We ran DFT-HSE06 on CsSnI₃ in Pnma and found that its calculated band gap is 1.06 eV.